Simulation summary

formula, case, functional, remark, segregation energy from a substitutional site in bulk Rh (negative if bound) (most stable site) [eV]
Mo at the Σ5 (310)[001] symmetric tilt grain boundary in fcc Rh, one solute atom per 0.91 nm², DFT-PBEsol, the same calculation in r2SCAN missed its lab check, -0.20